CSi$_2$N$_4$ (P2$_1$/m, #11), (010) slab, 4.1-Å-thick slab; r2SCAN; valence band maximum below the vacuum level: 5.72 eV
CdI2-type MgI$_2$, sheet, 3-layer; r2SCAN+D3(BJ); valence band maximum below the vacuum level: 6.65 eV
ordered Cs$_{0.5}$Rb$_{0.5}$Cl (P$\bar{3}$m1, #164), (10$\bar{1}$0) slab, 16.0-Å-thick slab; PBEsol; valence band maximum below the vacuum level: 6.28 eV
In3GaSeS3, sheet; LDA (remark: doubtful); valence band maximum below the vacuum level: 6.49 eV